According to hybrid DFT (HSE06), Si on the C site neighboring interstitial F in 4H-carborundum in P63mc (4H polytype, charge 0, spin 1/2, on the hexagonal site of C, about Cs symmetry, nucleus: Si with 1 F at 1.90 Å and 4 Si at 2.18 to 2.24 Å, part of the defect and with the most spin) (remark: this charge is never the stable one; the isotropic part lacks core polarization) has a ²⁹Si Fermi contact term of -15.8 MHz and a ²⁹Si dipolar hyperfine coupling T (A∥ = a_iso + 2T) of -34.0 MHz.